Computed values

With r2SCAN+rVV10, we obtain for the reaction HfCl4 → HfCl3* + Cl* at a full inhibitor layer of 1,2,4-triazole (bound by triazole → C2H2N3* + ½ H2; 5.4 per nm²) on Cu (111), bare (A = 1.48 nm² per cell) (remark: not checked against measurements; from a constrained structure, not a true saddle; the inhibitors move aside, over an unknown barrier) an apparent activation energy relative to the separated reactants of -1.39 eV, an activation barrier from the adsorbed state of 0.28 eV and a TS energy on the inhibited surface relative to that on the uninhibited surface, each at its best site of -0.28 eV.
Calculations on Ti42C17N41 (amorphous) (non-spin-polarized) with r²SCAN (remark: not checked against measurements; a learned potential made the glass) yield a mass per unit volume of 4.28 g cm⁻³ and a density of states at the Fermi level of 0.25 states/(eV atom).
Calculations on AlCl2 adsorbed on IrAl(110) exposing both Al and Ir atoms with rev-vdW-DF2 (remark: this method missed its lab check) yield a formation energy relative to Al(s), HCl(g) and H2(g) of -4.07 eV.
With scalar-relativistic MP2, we obtain for an isolated pair of neutral Na and Ca atoms (lowest electronic state found, relative to the separate atoms) (remark: not checked against measurements) an interaction energy at a separation of 2.6 Å of 0.912 eV, an interaction energy at a separation of 2.8 Å of 0.510 eV, an interaction energy at a separation of 3 Å of 0.256 eV and an interaction energy at a separation of 3.25 Å of 0.086 eV.
With DFT-LDA, we obtain for cation-codoped polar orthorhombic ZrO2 containing La (3.12% of cation sites) and Nb (3.12% of cation sites) (stress-free, one SQS (Zr30LaNbO64), homogeneous switching, polar layers become spacers and spacers become polar) (remark: not checked against measurements) an energy offset of the reversed-polarization state from the starting state, without dopant migration of 0.0 meV per formula unit and a Psp (half the switching charge along c) of 55.5 μC/cm².
Calculations on one Sn atom filling a single Ni vacancy 0.5 Å beneath the Ni/Si-terminated (111) facet of NiSi (crystal axes b, a, c in order of increasing length) with r2SCAN+rVV10 on rescaled rev-vdW-DF2 geometries (remark: the same calculation in rev-vdW-DF2 missed its lab check on pure metals; a host atom moved far off its site) yield a substitution energy (Sn taken from solid α-Sn, Ni returned to ferromagnetic solid Ni) of 0.70 eV.
Calculations on aqueous-phase Si–Br bond breaking induced by the HF2⁻ ion in Si(SiH3)3–Br (model cluster for halogen-etched silicon) (3 extra explicit H2O, [etchant] = 1 M, associative pathway) with LC-ωPBE-D3(BJ)/SMD//B3LYP-D4 (remark: this method missed its lab check) yield a ΔG(INT) vs. separated reactants (adduct, 25 °C) of -11.9 kJ mol⁻¹ and a relative Gibbs energy of the post-reaction complex (25 °C, separated reactants as zero) of -26.0 kJ mol⁻¹.
With detailed balance with unit sticking on RPBE//rev-vdW-DF2, we obtain for surface-bound Br atom on Al-terminated Al3Ta(110) (remark: the same calculation in rev-vdW-DF2 missed its lab check on binding energies) a log10(k_des/s⁻¹) at 200 °C of -18.1, a log10(k_des/s⁻¹) at 300 °C of -12.6 and a log10(k_des/s⁻¹) at 400 °C of -8.7.
With B3LYP-D4/C-PCM with 12 explicit outer waters, we obtain for aqueous-phase [MoOF4(H2O)] (singlet with an octahedral ligand arrangement) an average Mo–F bond length of 1.876 Å, a ⟨r(Mo–O_oxo)⟩ of 1.665 Å, a mean bond length ⟨Mo–Ow⟩ of 2.218 Å, a number of hydrogen bonds donated to outer-sphere water molecules of 2 and a number of hydrogen bonds accepted from outer-sphere water molecules of 3.
With r2SCAN+rVV10, we obtain for the band of the bend of OH bonded to Si (the 4th highest in wavenumber of 4 such; 4 modes per cell) at the reacting site before the step O-H* + HfCl4 → O-HfCl3* + HCl on a-SiO2 (4.1 OH/nm²) (in-plane cell area of 1.5 nm²) (remark: such values missed their lab check in r2SCAN+rVV10; one small patch, and a learned potential made the glass) a lower end of the band's harmonic frequency range of 846 1/cm and a harmonic wavenumber of the highest mode in the band of 920 1/cm.
Calculations on Sn_Ta in a-Ta50N32O18 (avg. over sites) with r²SCAN (remark: not checked against measurements; a learned potential made the glass) yield a site-substitution energy against elemental bulk Sn and Ta of 2.71 eV.
Calculations on an O atom (bonded to 1 In and 2 Zn; 3.91 Å from the defect) at an O vacancy (charge +2; the missing O was bonded to 2 In and 2 Zn; nearest metals Zn at 2.3 Å, In at 2.5 Å, Zn at 2.6 Å, In at 3.1 Å and In at 3.3 Å) in amorphous indium gallium zinc oxide with an atomic ratio of In:Ga:Zn = 4:2:3 with HSE06 on r2SCAN geometries (remark: such values missed their lab check; a learned potential made the glass) yield a C_Q (e²qQ/h) of ¹⁷O of 5.19 MHz.
Calculations on Sn4La3 (Cmcm, No. 63) (crystal structure from r²SCAN, cell edges a, b, c in order of increasing length) with r2SCAN + spin-orbit coupling yield a ρ₀λ product along a (constant mean free path approximation) of 34.0 ×10⁻¹⁶ Ω m², a product of bulk resistivity and electron mean free path for current along b, with constant mean free path of 60.1 ×10⁻¹⁶ Ω m², a ρ₀λ product along c (constant mean free path approximation) of 33.5 ×10⁻¹⁶ Ω m² and a ρλ product (constant mean free path, from the direction-averaged conductivity) of 39.5 ×10⁻¹⁶ Ω m².
With GGA-PBEsol, we obtain for wurtzite GaN doped with 25% Sc on the cation sites, with the dopants aligned in continuous columns along the c axis (unstrained Ga36Sc12N48 supercell) an a-axis lattice constant of 3.269 Å and a c-axis lattice constant of 5.196 Å.
Calculations on SiGe:B (F-43m, N_B = 7.3×10²⁰ cm⁻³, 3.12% of Si sites) (ordered alloy phase, periodic dopants in the neutral charge state, lattice vectors of the r2SCAN-relaxed undoped host) with r²SCAN (remark: not checked against measurements) yield an average linear lattice expansion if the cell were free to relax of -0.412 %, a solute lattice expansion coefficient (linear strain per solute number density) of -5.62 Å3 and a calculated shift in band-gap energy when only the dopants' lattice strain is included of -0.019 eV.
Calculations on a single Si adatom on Ru(0001) with r2SCAN+rVV10 yield a nearest Ru neighbor distance at the minimum-energy binding site of 2.34 Å, an elevation above the unadsorbed surface's outermost atom at the energetically lowest site of 1.67 Å, a QTAIM (Bader) charge at the minimum-energy site of 0.58 e and an abs(μ_spin) on the adatom (Hirshfeld, lowest site) of 0.00 μ_B.
Calculations on a lattice vacancy (V_C) in C (Fd-3m, No. 227) (charge -2, spin 1, about C3v symmetry, nucleus: C with 4 C at 1.49 to 1.55 Å, 1.49 Å from the atom with the most spin, mean of 3 alike) with DD-PBE0 on HSE06 geometries yield an A_iso(¹³C) of -9.32 MHz, an anisotropic ¹³C HFC A_aniso (A∥ = A_iso + 2A_aniso) of 0.68 MHz and a Voronoi atomic spin population ρ of -0.005 electrons.
With r2SCAN-D4//ωB97X-D3(BJ), we obtain for gaseous AlH3(thf) (name: trihydrido(tetrahydrofuran)aluminium) (remark: not checked against measurements) a vertical IE of 9.35 eV and an adiabatic ionization potential of 8.19 eV.
Calculations on carbon-site silver (Ag_C) in W2C (P-31m, No. 162) (lowest-energy inequivalent site) with RPBE on r2SCAN geometries (remark: not checked against measurements) yield an Ag impurity formation energy, referenced to bulk Ag and diamond of 6.29 eV.
Calculations on the polar Pca2₁ phase of Hf0.5Zr0.5O2 with 6.25 cat.% Ga and compensating vacancies on 1.56% of O sites ((001) epitaxial film, -1% biaxial strain, alloy modeled by one Hf15Zr15Ga2O63 SQS, polarization reversal of 32 formula units along the lowest path found without constraints) with GGA-PBEsol (remark: not checked against measurements) yield a ferroelectric switching barrier of 30.2 meV per formula unit.
With r2SCAN+rVV10, we obtain for the reaction Si-N + HBr → Si-Br + H-N of one molecule with one Si-N bond in hydrogenated amorphous silicon carbonitride (a-SiCN:H, 39 at.% H, Si36N22C28H54 cell) (single site picked for low TS energy, d(Si–N) = 1.76 Å, attacked Si coordination 1 H + 1 N + 2 C, leaving N coordination 3 Si, ∠Si–N–Si = 112° and 128° from that bond) (remark: this method missed its lab check on reaction energies; the glass is a bond-switching model) a ΔEr with respect to the isolated gas molecule and the empty glass host (exothermic if < 0) of -0.06 eV.
With LDA on r2SCAN+rVV10 geometries, we obtain for a free-standing (100) film of 6 cation layers cut from antipolar orthorhombic (Pbca) HfO2 (indexed on a 10.0 × 5.2 × 5.0 Å cell, 2×1 cell, bare) (remark: not checked against measurements) a surface energy σ (mean of both faces) of 2.09 J/m2, an energy with respect to the bulk monoclinic (P21/c) phase of 600.4 meV per cation, a parent bulk phase energy with the monoclinic (P21/c) bulk set to zero of 28.9 meV per cation and a magnitude of the vacuum potential step across the slab of 0.00 eV.
With r2SCAN-D4//ωB97X-D3(BJ), we obtain for the gas-phase dissociation InEt2(hmds) → InEt(hmds) + C2H5 (hmds: bis(trimethylsilyl)amido) (remark: not checked against measurements) a bond cleavage energy at 0 K of 2.13 eV.
With r2SCAN+rVV10, we obtain for the reaction Hf(OCH3)2* + F* + CH3OH(g) → Hf(OCH3)3* + HF(g) at a top Hf atom (originally bonded to already come out onto the surface, 6.3 Å from its site, and has 6 F) on fluorine-terminated m-HfO2(-111) with a F surface density of 18.3 nm⁻² (1.31 nm² supercell with the surface rebuilt) (remark: not checked against measurements; includes a rearrangement of the surface; the surface has many rebuilt forms, and lower ones may exist; the surface is metastable, as it has a lower form) a ligand uptake energy (negative = exothermic) of 0.21 eV.